First-principles data

When the (100) surface of PtNiSi2 (Pmn21) (5.3 Å film) is calculated with MACE-MPA-0 (machine-learned potential), the specific surface energy is 1.6 J/m². When a Zr-for-W substitution (site 1 of 4) in W₂MoN₃ (P3m1) (doped with 6.25% zirconium) is calculated with PBE, the density of electronic states g(E) within roughly 0.4 eV on either side of the Fermi level is 0.666 states/eV per atom. When HfZrO₄(010) surface (Pmmn) (7.2 Å thick layer) is calculated with PBE, the EA is 2.4 eV. When MgCdHg₃S₅ (Imm2) is calculated with PBE0, the calculated bandgap energy is 2.0 eV. When Si₂CGe(100) surface (Pmn2₁) (6.7 Å thick layer) is calculated with r²SCAN (remark: doubtful: it includes the strain energy of another functional's geometry), the specific surface energy is 1.2 J/m². When Ga₄SbAs₂P (P-42m) is calculated with PBEsol+D3(BJ) (remark: doubtful: the gap is so narrow that the bands may be inverted), the direction-averaged hole mass mh (harmonic mean) is 0.068 mₑ. When Ga₂Al₃As₂Sb₃ (Cm) is calculated with PET-OMAD-S (machine-learned potential), the bulk modulus B is 54 GPa. We ran LDA on a neutral Ge monovacancy (site 1 of 5) in Sn₂Ge₅Si (R3m) (32-site supercell) and found that its density of electronic states g(E) within roughly 0.4 eV on either side of the Fermi level is 0.220 states/eV per atom. When TaVN₂(100) surface (Imm2) (8.6 Å thick layer) is calculated with PBEsol (remark: doubtful: it includes the strain energy of another functional's geometry), the specific surface energy is 3.6 J/m². We ran PBE on a Rb-for-Sr substitution in BaSrSbVO₆ (F-43m) (1/4 substitution) (remark: doubtful) and found that its density of electronic states g(E) within roughly 0.4 eV on either side of the Fermi level is 0.387 states/eV per atom and its spin polarization P close to the Fermi level is 96.86 %. When a sheet of In3GaSe3S (Pm) (2 layers) is calculated with HSE06@PBE, the calculated bandgap energy is 1.7 eV. Measurements on bulk Co (A1, Fm-3m) find a band gap of 0 eV (metallic, no gap). When β-Co(001) surface (12.1 Å thick layer) is calculated with rev-vdW-DF2, the calculated bandgap energy is 0.0 eV. When half-Heusler LiInSn(110) surface (4.7 Å thick layer) is calculated with PBEsol, the EA is 3.5 eV. When BaSeS (Cc) is calculated with PBEsol, the lowest Γ-point phonon frequency excluding acoustic modes (imaginary reported as negative) is 54.69 1/cm. We ran PBE+D3(BJ) on Ga₂NAs(11-20) surface (P3m1) (7.3 Å thick layer) and found that its EA is 4.3 eV. When alpha-GeTe(11-20) surface (R3m) (10.4 Å thick layer) is calculated with PBE0@PBE, the ionization potential is 5.2 eV. We ran PBE+D3(BJ) on a neutral Ga monovacancy (site 2 of 2) in InGa₃As₄ (Amm2) (32-atom simulation cell, with respect to the elemental phases) (remark: doubtful: it includes the strain energy of another functional's geometry) and found that its E_form is 3.1 eV. We ran LDA on neutral Ru on the Te site in RuTe₂ (Pa-3) (Te-rich case, periodic cell with 24 atoms) (remark: doubtful: it includes the strain energy of another functional's geometry) and found that its E_form is 4.7 eV. We ran PBE on K2O (P-3) and found that its lattice parameter along the a axis is 7.055 angstrom and its unit-cell edge length c is 4.530 angstrom. When a P-for-S substitution (site 2 of 4) in Mg₆S₄SeTe (P3m1) (1/16 substitution) is calculated with HSE06 (remark: doubtful: a missing or small moment may come from starting with too little spin, or none), the net magnetic moment of the simulation cell (spin only) is 0.000 μB and the largest atomic spin magnetic moment is 0.005 μB. In the lab, AlN (P63mc) shows an ionisation energy of 9.5 eV (air-exposed epitaxial film, unchanged after sputter and anneal, synchrotron ARUPS). When wurtzite AlN(11-20) surface (P6₃mc) (7.8 Å thick layer) is calculated with HSE06, the ionization potential is 6.5 eV. In experiments on bulk GeBiSbTe4 (trigonal, R-3m), the band gap is 0.2 eV. When a 2D sheet of GeBiSbTe₄ (R3m) (1L nanosheet) is calculated with r²SCAN+rVV10, the calculated Eg (direct) is 1.078 eV. We ran PBEsol on AlIn₃N₄ (P-43m) and found that its volume is 14 Å³ per atom. We ran r²SCAN on an O-for-N substitution in Li₅NCl₂ (R-3m) (1/4 substitution) and found that its lattice parameter along the a axis is 3.619 angstrom.